| Formula | Symmetry | Method | Result |
|---|---|---|---|
| C<sub>14</sub>H<sub>14</sub>N<sub>2</sub>O<sub>4</sub>Zn | P-1, no. 2 | r2SCAN+rVV10 | field gradient Vzz (Zn) 3.97 ×10²¹ V/m²; field gradient's asymmetry (Zn) 0.34; quadrupole coupling size (Zn) 11.7 MHz; highest NQR line (Zn) 3.44 MHz |
| V<sub>5</sub>Mn<sub>4</sub>Ir | P4/mmm, no. 123 | r²SCAN | mean Bader basin volume (V) 11.1 Å³; mean Bader basin volume (Mn) 14.7 Å³; mean Bader basin volume (Ir) 20.0 Å³ |
| pyrite-type RhO<sub>2</sub> | - | r²SCAN | mean Bader charge (Rh) 1.65 e; mean Bader charge (O) -0.83 e |
| ZrCo<sub>2</sub>RuB | P4/mmm, no. 123 | r²SCAN | largest spin moment within a sphere 0.94 μB |
| Sr<sub>5</sub>Ge<sub>2</sub>Sb | I4/mcm, no. 140 | r²SCAN | bulk over shear modulus 1.32; longitudinal sound speed 4.00 km/s; transverse sound speed 2.46 km/s; mean sound speed 2.71 km/s; Debye temperature 250 K; minimum lattice thermal conductivity 0.48 W/(m K) |
| C6H12MnN8O2 | C2/c | r2SCAN+rVV10 shifted to the HSE06 gap | refractive index at 589 nm (at 42° from a) 1.56; refractive index at 589 nm (at 45° from c) 1.78; refractive index at 589 nm (along b) 2.07 |
| orthorhombic I | - | r2SCAN+rVV10 | distance to the next valence band 0.00 eV |
| La3Mg | C2/m | r²SCAN | unscreened plasma energy of free electrons 3.56 eV; least unscreened plasma energy over polarisations 2.90 eV; lowest plasmon 10.36 eV; plasmonic quality −ε1/ε2 at 633 nm 0.70; sunlight absorbed by an opaque piece 29 %; daylight through a 10 nm film 21 % |